Computed values

* Hf2Ta2C3 (space group R-3m, no. 166): DFT-r2SCAN net moment 0.00 μB per atom
* Y16Si48N (space group P4mm, no. 99), non-spin-polarized: DFT-r2SCAN volume 17.5 Å³ per atom
* LiCu2O2 (space group Pnma, no. 62), (001) facet: DFT-r2SCAN surface energy 0.37 J/m²
* GdGaGe (space group P3m1): DFT-r2SCAN largest atomic moment 7.09 μB, magnetisation 0.00 T, size of the spin polarisation at Fermi level 0.00 %, lead of parallel spins over the best other order -19 meV per magnetic atom
* TiP-type zirconium monoarsenide (space group P63/mmc, no. 194), (10-10) facet: r2SCAN+rVV10 work function 4.13 eV
* Lu8Y7SbO24 (space group P-3m1, no. 164): r2SCAN0 calculated band gap 4.00 eV
* HgBeS2 (space group I-42d, no. 122): r2SCAN+rVV10 calculated band gap 1.89 eV
* Pd5Pt3 (space group R-3m, no. 166): DFT-r2SCAN (remark: the magnetic order is undecided) net moment 0.26 μB per atom
* cesium hydrosulfide (space group I4/m, no. 87): r2SCAN+rVV10 density 3.65 g/cm³, energy above competing phases -198 meV/atom, cohesive energy 3.04 eV/atom
* KSO2Br (space group Pmmn, no. 59), N at the O position (NO): the study of a defect (r2SCAN+rVV10, against HSE06's band edges, with one trapped carrier's self-interaction removed) defect's formation energy in mid-gap, under the growth that favours it 2.90 eV
* calcium metagermanate perovskite (space group Pnma, no. 62), Cl at the O position (ClO): the study of a defect (r2SCAN, against HSE06's band edges) defect's formation energy in mid-gap, under the growth that favours it 2.50 eV
* RbTiSe2 (space group R-3m, no. 166): r2SCAN+rVV10 density 4.84 g/cm³, energy above competing phases 47 meV/atom, cohesive energy 4.19 eV/atom, states at Fermi level 0.30 per eV per atom